Computed values

## Al$_3$Ti (titanium trialuminide) (I4/mmm), suspended (112)-oriented film, 1.37 nm in thickness,, D0₂₂ (tI8) structure, thickness 6 atomic layers
r2SCAN results
remark: magnetic here, unlike the bulk, perhaps spuriously; functionals differ widely on its moments
largest atomic moment, m$_{max}$: 0.73 Bohr magnetons
minimum local magnetic moment (negative if antiparallel to the largest): -0.03 Bohr magnetons
net total of the atom-resolved magnetic moments (24-atom cell): 1.52 Bohr magnetons